DFT results

copper beryllium gallium selenide CuBe2GaSe4 in I-42m
functional: r2SCAN meta-GGA
lattice thermal conductivity in its best direction at 300 K by the Boltzmann equation in r2SCAN: 17.82 W/(m K)